DFT results

Q: What does B3LYP-D4/C-PCM give for the third intermediate in the aqueous cleavage of the Ge-O bond of Ge(OH)3-OGe(OH)3 (a cluster model of GeO2) by oxalic acid (3 further explicit waters, etchant at 1 mol/L, associative path; at this point: adduct)?
A: The Ge–O distance to the leaving group is 1.817 Å.

Task: estimate the B3LYP-D4/C-PCM result for the fourth transition state in the aqueous cleavage of the Ge-O bond of Ge(OH)3-OSiH3 (a cluster model of SiGe's oxide) by acid hydrolysis with H3O⁺ (4 further explicit waters, etchant at 1 mol/L, associative path; at this point: Ge-O breaks).
Answer: Ge–O distance to the leaving group 2.432 Å and unsigned wavenumber of the imaginary mode 64 1/cm